DFT results

With TASK on r2SCAN geometries, we obtain for InGaZnO4 (R3m) with Nb on 11.1% of the Ga sites (1.4×10²¹ cm⁻³) (crystal with Ga and Zn in separate layers, periodic array of neutral dopants, at the undoped r2SCAN lattice, site symmetry m, no spin-orbit coupling) (remark: not checked against measurements; another form is close in energy, and other methods may prefer it) a niobium character of the conduction band edge of 1.1 % and a conduction band edge spin splitting (minority minus majority) of 0.037 eV.